Simulation summary

At the r2SCAN level, a Ga atom (bonded to 4 O; 2.75 Å from the defect) at an O vacancy holding one H (charge -1; as H on metal; the missing O was bonded to 1 In and 2 Ga; nearest metals Ga at 1.7 Å, Ga at 1.9 Å, In at 2.0 Å, In at 3.2 Å and Ga at 3.2 Å) in amorphous In-Ga-O with In:Ga = 3:1 (remark: not checked against measurements; a learned potential made the glass; it may ionize in a larger cell; metals trap two of the electrons, and in HSE06 such forms are almost never as stable as charge +1; without the cell's charged background, about 0.2 eV higher per unit of positive charge; with the core hole its sign may differ) shows an initial-state Ga 1s binding-energy shift (relative to its element's mean in the defect-free film) of -0.27 eV and an initial-state Ga 1s binding-energy shift (relative to the same atom without the defect) of -0.06 eV.
According to r2SCAN, a Ga atom (neighbours O at 1.83, 1.84, 1.85 and 1.88 Å; nearest metal Ga at 3.06 Å; 2.33 Å from the defect) at interstitial H (charge +1; as a hydroxyl; nearest metals Ga at 2.3 Å, In at 2.8 Å, In at 2.9 Å, In at 3.2 Å and In at 3.3 Å) in amorphous InGaZnO4 of low density (5.53 g/cm³) (remark: not checked against measurements; a learned potential made the glass; without the cell's charged background, about 0.2 eV higher per unit of positive charge; with the core hole its sign may differ) has an initial-state Ga 1s binding-energy shift (relative to its element's mean in the defect-free film) of 0.17 eV and an initial-state Ga 1s binding-energy shift (relative to the same atom without the defect) of 0.43 eV.
According to r2SCAN, a Ga atom (bonded to 4 O; 3.32 Å from the defect) at an O vacancy holding two H (charge +2; as one H on metal and a hydroxyl; the missing O was bonded to 2 Ga and 1 Zn; nearest metals Ga at 1.9 Å, Ga at 2.0 Å, Zn at 2.9 Å, Ga at 3.3 Å and Ga at 3.3 Å) in amorphous multicomponent oxide with In, Ga and Zn cations in a mole ratio of 1:3:2 (remark: not checked against measurements; a learned potential made the glass; without the cell's charged background, about 0.2 eV higher per unit of positive charge; with the core hole its sign may differ) has an initial-state Ga 1s binding-energy shift (relative to its element's mean in the defect-free film) of -0.01 eV and an initial-state Ga 1s binding-energy shift (relative to the same atom without the defect) of 0.05 eV.
At the r2SCAN level, a Ga atom (bonded to 4 O; 3.73 Å from the defect) at interstitial H (charge +1; as a hydroxyl; nearest metals Zn at 2.2 Å, Zn at 2.3 Å, In at 2.7 Å, In at 2.7 Å and In at 2.8 Å) in amorphous multicomponent oxide with In, Ga and Zn cations in a mole ratio of 4:1:1 (remark: not checked against measurements; a learned potential made the glass; includes a lasting rearrangement of the glass; without the cell's charged background, about 0.2 eV higher per unit of positive charge; with the core hole its sign may differ) shows an initial-state Ga 1s binding-energy shift (relative to its element's mean in the defect-free film) of 0.14 eV and an initial-state Ga 1s binding-energy shift (relative to the same atom without the defect) of 0.16 eV.
At the r2SCAN level, a Ga atom (neighbours O at 1.86, 1.89, 1.93, 1.96 and 2.00 Å; nearest metal Ga at 2.86 Å; 3.91 Å from the defect) at interstitial H (charge +1; as a hydroxyl; nearest metals Ga at 2.2 Å, Ga at 2.3 Å, Ga at 2.6 Å, Ga at 2.9 Å and Ga at 2.9 Å) in amorphous Ga2O3 (remark: not checked against measurements; a learned potential made the glass; includes a lasting rearrangement of the glass; without the cell's charged background, about 0.2 eV higher per unit of positive charge; with the core hole its sign may differ) shows an initial-state Ga 1s binding-energy shift (relative to its element's mean in the defect-free film) of -0.20 eV and an initial-state Ga 1s binding-energy shift (relative to the same atom without the defect) of 0.30 eV.
According to r2SCAN, a Ga atom (bonded to 4 O; 3.80 Å from the defect) at interstitial H (charge -1; as a hydroxyl; nearest metals In at 2.6 Å, In at 2.7 Å, Ga at 2.8 Å, In at 2.8 Å and In at 3.0 Å) in amorphous In-Ga-O with In:Ga = 1:1 (remark: not checked against measurements; a learned potential made the glass; the structure isn't a minimum in HSE06; metals trap two of the electrons, and in HSE06 such forms are almost never as stable as charge +1; includes a lasting rearrangement of the glass; without the cell's charged background, about 0.2 eV higher per unit of positive charge; with the core hole its sign may differ) has an initial-state Ga 1s binding-energy shift (relative to its element's mean in the defect-free film) of -0.35 eV and an initial-state Ga 1s binding-energy shift (relative to the same atom without the defect) of -0.12 eV.